MACE-MPA-0 (machine-learned potential) run on cobalt silver carbide Co3AgC (#221) finished: lowest optical phonon frequency at Γ (imaginary shown as negative) = 102.3 1/cm